Simulation summary

[TASK] V_O + 2 H near the a-HfO₂/a-In₂O₃ interface, 6.5 Å into the amorphous In2O3 from interface 1 (remark: one site in one model; one charge is only metastable; the glass itself may hold the carrier; the passivant doesn't stay bonded at the defect; a nearby site is lower; a lower state of another sort isn't counted; includes a wider rearrangement of the stack; an unsure charge correction; the same calculation in HSE06 missed its lab check): transition level above valence band of amorphous In2O3 (+4/+2) = 2.58 eV